DFT results

Within DFT-r2SCAN, YPdCu (P-6m2) is found to have an imaginary part of the interband dielectric function at 3 eV of 12 and an imaginary part of the interband dielectric function at 5 eV of 7.1.